## N at the Σ3(112)[1-10] symmetric tilt GB in fcc Ir, interstitial site, solute coverage 2.76 atoms/nm²
LAK + Landauer transport results
remark: the same calculation in r2SCAN missed its lab check on pure metals' clean boundaries; the solute changed the boundary's structure; may not be converged
impurity-induced excess boundary resistance (resistance × area): -0.036 fΩ m²
Sharvin-corrected specific resistance: 0.567 fΩ m²
average electron reflection coefficient: 52.7 %
conductance per area from the Landauer formula: 0.9298 ×10¹⁵ S/m²

## S impurity at the bcc W Σ5 (210)[001] symmetric tilt GB, replacing W, 1.11 solute atoms per nm²
LAK + Landauer transport results
remark: the same calculation in r2SCAN missed its lab check on pure metals' clean boundaries; may not be converged
impurity-induced excess boundary resistance (resistance × area): 0.060 fΩ m²
Sharvin-corrected specific resistance: 1.65 fΩ m²
average electron reflection coefficient: 55.2 %
conductance per area from the Landauer formula: 0.3348 ×10¹⁵ S/m²

## Cu at the Σ3(112)[1-10] symmetric tilt GB in fcc Rh, replacing Rh, 2.83 solute atoms per nm²
PBEsol + Landauer transport results
remark: the same calculation in r2SCAN missed its lab check on pure metals' clean boundaries; may not be converged
impurity-induced excess boundary resistance (resistance × area): 0.072 fΩ m²
Sharvin-corrected specific resistance: 0.457 fΩ m²
average electron reflection coefficient: 51.3 %
conductance per area from the Landauer formula: 1.122 ×10¹⁵ S/m²

## Sn substituting for Al at the (211) twin boundary in θ-CuAl2, 2.71 solute atoms per nm²
PBEsol + Landauer transport results
remark: the same calculation in r2SCAN missed its lab check on pure metals' clean boundaries; may include another fault beside the boundary; may not be converged
impurity-induced excess boundary resistance (resistance × area): 0.016 fΩ m²
Sharvin-corrected specific resistance: 0.883 fΩ m²
average electron reflection coefficient: 46.6 %
conductance per area from the Landauer formula: 0.5274 ×10¹⁵ S/m²